DFT results

PBE gives hexagonal C1 Ge1 Si2 in P6₃mc a density of electronic states g(E) within roughly 0.2 eV on either side of the Fermi level of 0.213 states/eV per atom.